Calculated properties

Ta2MoReS4Te4 (Pm) by PBE+D3(BJ) -> formation energy referenced to the Pm phases of Mo<sub>3</sub>ReS<sub>4</sub>Te<sub>4</sub> and Ta<sub>3</sub>ReS<sub>4</sub>Te<sub>4</sub> -24.35 meV/atom